We ran HSE06@PBE on monoclinic B4As3Sb in Cm, No. 8 (ε_biax = -3% in the (001) plane, all other strains zero) and found that its calculated band gap is 1.16 eV.